Simulation summary

Ru: the Ru(0001) surface with 1 C and 3 O added, structure 2096e6 was studied in r2SCAN, where its E − E_initial equals -0.77 eV.
Ba2Cu7Se6 (Amm2) was studied in r2SCAN, where its cell volume per atom equals 20.8 Å³ per atom.
Within the learned potential PET-MAD (on structures that it relaxed and DFT didn't), Co₂ZnO₄ (#227) (ion: Cu, by: interstitial) is found to have a ML-potential diffusion barrier for interstitial Cu of 0.34 eV and a MLFF-predicted migration energy Em for 3D diffusion of Cu_i of 0.34 eV.
YInS2 (R-3m) was studied in r2SCAN+rVV10, where its net spin moment equals 0.00 μB/atom.
Within r2SCAN+rVV10, LuIrBi (F-43m) is found to have an E_f of -0.69 eV/atom.
Within RPBE, Re₂P(1 0 1) surface (#62) is found to have a DFT-RPBE adsorption energy E_ads of N of -0.92 eV.
KVO₅Te (#33) was studied in r2SCAN, where its self-trapping energy EST for electrons equals 0.93 eV, its depth of the electron polaron state below the conduction band minimum equals 1.95 eV and its depth of the self-trapped electron level on V equals 1.95 eV.
CeBaAs₂ (#166) was studied in r2SCAN+rVV10, where its E_f equals -1.49 eV/atom.
Within RPBE, the (110) surface of SrCoN (Cmcm) is found to have a DFT-RPBE adsorption energy E_ads of N of 0.44 eV.
Within VASP (PBEsol), 850 °C-grown Si with 10^19.8/cm³ Ga doping and 10^18.4/cm³ Sb co-doping is found to have a log10 of the p-type carrier density in 1/cm³ of 19.78 and a log10 of the compensating charge density in cm⁻³ of 18.01.
Within our DFT code (PBEsol), Si: silicon with 2 Cu and 1 H added, and 1 Si removed, in charge state +1, structure 4e7517 is found to have an E − E_initial of 0.29 eV.
GaAcSi (#51) was studied in r2SCAN, where its cell volume per atom equals 24.5 Å³ per atom.